First-principles data

[In(NCS)(H$_{2}$O)$_{5}$]²⁺(aq) (octahedral, singlet, ligand bound by 1 N; ligand, in any protonation state: thiocyanate) was studied in B3LYP-D4/C-PCM with 12 explicit outer waters, where its average distance between In and the ligand's coordinating N equals 2.140 angstrom, its average indium–water bond length equals 2.215 angstrom, its number of H-bonds donated by the solute to the outer waters equals 10 and its number of H-bonds accepted by the solute from the outer waters equals 2.